Calculated properties

Calculations on an O atom (bonded to 2 In and 1 Ga; 3.58 Å from the defect) at interstitial H (charge +1; as a hydroxyl; nearest metals In at 2.5 Å, Zn at 2.5 Å, Zn at 2.8 Å, In at 2.9 Å and In at 3.0 Å) in amorphous In-Ga-Zn-O (In:Ga:Zn = 3:2:1) with HSE06 on r2SCAN geometries (remark: such values missed their lab check; a learned potential made the glass) yield a quadrupole coupling C_Q of ¹⁷O of 5.23 MHz.

With HSE06 on r2SCAN geometries, we obtain for an O atom (bonded to 1 In and 2 Ga; 1.44 Å from the defect) at an O vacancy holding one H (charge -1; as H on metal; the missing O was bonded to 3 Ga; nearest metals Ga at 1.7 Å, Ga at 1.8 Å, Ga at 2.2 Å, In at 3.2 Å and Ga at 3.4 Å) in a-In-Ga-O (cation ratio In:Ga = 1:5) (remark: such values missed their lab check; a learned potential made the glass; metals trap two of the electrons, and in HSE06 such forms are almost never as stable as charge +1) a quadrupole coupling C_Q of ¹⁷O of -5.68 MHz.

With LAK on r2SCAN geometries, we obtain for an O atom (bonded to 2 In and 2 Ga; 2.85 Å from the defect) at an O vacancy (charge 0; the missing O was bonded to 1 In and 2 Ga; nearest metals Ga at 1.6 Å, Ga at 1.6 Å, In at 2.3 Å, Ga at 3.5 Å and Ga at 3.8 Å) in amorphous In-Ga-Zn-O (In:Ga:Zn = 2:3:1) (remark: such values missed their lab check; a learned potential made the glass) a quadrupole coupling C_Q of ¹⁷O of -3.63 MHz.

Calculations on an O atom (bonded to 2 In and 2 Zn; 3.59 Å from the defect) at interstitial H (charge +1; as a hydroxyl; nearest metals Zn at 2.5 Å, In at 2.6 Å, In at 2.6 Å, In at 2.7 Å and In at 3.1 Å) in a-In-Zn-O (cation ratio In:Zn = 1:1) with r2SCAN (remark: such values missed their lab check; a learned potential made the glass; includes a lasting rearrangement of the glass) yield a quadrupole coupling C_Q of ¹⁷O of 2.94 MHz and a field-gradient asymmetry η of 0.83.

With HSE06 on r2SCAN geometries, we obtain for an O atom (bonded to 2 In and 1 Zn; 2.78 Å from the defect) at an O vacancy (charge 0; the missing O was bonded to 2 In and 1 Zn; nearest metals Zn at 1.6 Å, In at 1.7 Å, In at 1.8 Å, In at 3.3 Å and Zn at 3.6 Å) in a-In-Zn-O (cation ratio In:Zn = 1:2) (remark: such values missed their lab check; a learned potential made the glass) a quadrupole coupling C_Q of ¹⁷O of 5.79 MHz.

With r2SCAN, we obtain for an O atom (bonded to 1 In, 2 Ga and 1 Zn; 2.93 Å from the defect) at an O vacancy with one H 2.1 Å away (charge -1; as H on metal; the missing O was bonded to 2 Ga and 1 Zn; the metals nearest to the vacant site are Ga at 1.6 Å, Zn at 1.9 Å, Ga at 1.9 Å, Ga at 2.7 Å and Zn at 3.4 Å) in amorphous In-Ga-Zn-O (In:Ga:Zn = 2:1:1) (remark: such values missed their lab check; a learned potential made the glass; it may ionize in a larger cell; metals trap two of the electrons, and in HSE06 such forms are almost never as stable as charge +1) a quadrupole coupling C_Q of ¹⁷O of 2.03 MHz and a field-gradient asymmetry η of 0.84.

With LAK on r2SCAN geometries, we obtain for an O atom (bonded to 2 In and 2 Zn; 2.86 Å from the defect) at an O vacancy (charge +2; the missing O was bonded to 2 In and 1 Zn; nearest metals Zn at 2.4 Å, Zn at 2.6 Å, In at 2.7 Å, In at 3.0 Å and In at 3.1 Å) in amorphous In-Ga-Zn-O (In:Ga:Zn = 2:1:3) (remark: such values missed their lab check; a learned potential made the glass) a quadrupole coupling C_Q of ¹⁷O of 3.19 MHz.

Calculations on an O atom (bonded to 3 In and 1 Ga; 2.64 Å from the defect) at interstitial H (charge -1; as H on metal; nearest metals Ga at 1.6 Å, Ga at 2.9 Å, In at 2.9 Å, In at 3.0 Å and Ga at 3.2 Å) in a-In-Ga-O (cation ratio In:Ga = 3:1) with r2SCAN (remark: such values missed their lab check; a learned potential made the glass; usually not the lowest form at this charge) yield a quadrupole coupling C_Q of ¹⁷O of 1.56 MHz and a field-gradient asymmetry η of 0.85.

With HSE06 on r2SCAN geometries, we obtain for an O atom (bonded to 2 In and 1 Ga at 1.83 to 2.14 Å) in a-In-Ga-O (cation ratio In:Ga = 1:1) (defect-free quenched configuration #6) (remark: such values missed their lab check; a learned potential made the glass) a quadrupole coupling C_Q of ¹⁷O of 4.54 MHz.

With r2SCAN, we obtain for an O atom (bonded to 3 In and 1 Zn at 1.99 to 2.34 Å) in amorphous In-Ga-Zn oxide (In:Ga:Zn = 4:1:1) (defect-free, quenched sample 6) (remark: such values missed their lab check; a learned potential made the glass) a quadrupole coupling C_Q of ¹⁷O of 2.51 MHz and a field-gradient asymmetry η of 0.76.

With r2SCAN, we obtain for an O atom (bonded to 2 Ga; 1.75 Å from the defect) at interstitial H (charge -1; as a hydroxyl; nearest metals Zn at 2.3 Å, Ga at 2.6 Å, In at 2.7 Å, In at 2.7 Å and In at 2.8 Å) in amorphous In-Ga-Zn-O (In:Ga:Zn = 1:2:1) (remark: such values missed their lab check; a learned potential made the glass; metals trap two of the electrons, and in HSE06 such forms are almost never as stable as charge +1; includes a lasting rearrangement of the glass) a quadrupole coupling C_Q of ¹⁷O of 5.64 MHz and a field-gradient asymmetry η of 0.32.

With HSE06 on r2SCAN geometries, we obtain for an O atom (neighbours Ga at 1.83 Å (which has 4 O), Zn at 1.87 Å (3 O), Ga at 1.87 Å (5 O); 2.49 Å from the defect) at interstitial H (charge -1; as H on metal; nearest metals Ga at 1.6 Å, Zn at 1.9 Å, Ga at 3.0 Å, Ga at 3.3 Å and Ga at 3.6 Å) in a-Ga-Zn-O (cation ratio Ga:Zn = 2:1) (remark: such values missed their lab check; a learned potential made the glass; usually not the lowest form at this charge; includes a lasting rearrangement of the glass) a quadrupole coupling C_Q of ¹⁷O of 4.46 MHz and a field-gradient asymmetry η of 0.27.